Calculated properties

Compound & System & Functional & Remark & Result \\
\hline
coherent epitaxial Mo film on V(110) & - & r2SCAN+rVV10 & this method missed its lab check on wetting; the program warned about an electronic state; the slab's magnetism may be an artefact & energy per atom to add monolayer 1 from the unstrained bulk metal (negative if it wets) -0.08 eV; change in surface energy from the first monolayer, against the bulk metal -0.20 J/m²; binding energy per atom of the first monolayer against free atoms (positive if bound) 6.07 eV; energy per atom to bury the first monolayer under the substrate's top layer 0.11 eV \\
amorphous 2:1:3 indium-gallium-zinc oxide & Zn atom (bonded to 4 O at 1.92 to 1.98 Å), defect-free, melt-quenched sample 2 & r2SCAN with semicore states & such values missed their lab check; a learned potential made the glass & quadrupole coupling C_Q of ⁶⁷Zn -12.3 MHz \\